InAl (space group R3̄m) / DFT-PBE / density of states within about 0.2 eV of the Fermi level: 0.466 states/eV per atom / mean Fermi velocity: 13.19 10⁵ m/s / shear modulus (Hill average): 5.33 GPa / Young's modulus (Hill average): 15.40 GPa / Poisson's ratio (Hill average): 0.445 / longitudinal speed of sound in a polycrystal: 3.195 km/s
VTiSi (space group R3m) / DFT-PBEsol / lattice constant a: 6.879 Å / lattice constant c: 13.43 Å / density: 4.593 g/cm³ / mean distance to the nearest neighbour: 2.419 Å / shortest distance from Ti to its first shell of neighbours: 2.437 Å / longest distance from Ti to its first shell of neighbours: 2.787 Å